{"formula": "Ge diffusion along the Σ9 (221)[1-10] symmetric tilt grain boundary in fcc Al", "xc": "RPBE", "remark": "the same calculation in r2SCAN missed its lab check", "energy of substitutional Ge above the most favourable Ge configuration there [eV]": 0.00, "energy of the Ge_Al–V_Al pair relative to the most stable Ge state there [eV]": 0.38, "energy penalty for Ge as an interstitial or interstitialcy relative to its most stable state there [eV]": 0.45}